Simulation summary

Q: What does HSE06 (partly with r2SCAN force constants) + T-matrix and Boltzmann transport give for interstitial Zn in 4H-SiC (P63mc) (4H polytype, neutral, 1e20 defects/cm³, averaged over directions) (remark: the same calculation in r2SCAN missed its lab check; from a small supercell, whose images affect the defect strongly)?
A: The lattice contribution to thermal conductivity at 300 K including boundary scattering with L_b = 20 nm is 24.6 W/m-K, the lattice contribution to thermal conductivity at 300 K including boundary scattering with L_b = 100 nm is 50.3 W/m-K and the lattice contribution to thermal conductivity at 300 K including boundary scattering with L_b = 1000 nm is 80.8 W/m-K.

Q: What does r2SCAN + T-matrix and Boltzmann transport give for substitutional N on the O site (N_{O}) in rhombohedral ZnInGaO4 (R3m) (1×10^20 uncharged defects per cm³, each with 1 unpaired electron, at O positions with 3 Ga and 1 Zn in the first shell, ordered lattice) (remark: this method missed its lab check; leaves out scattering by the defect's spin or reorientation; the real, disordered material conducts heat much less well)?
A: The phonon thermal conductivity parallel to the c-axis at T = 300 K is 17.0 W/m-K.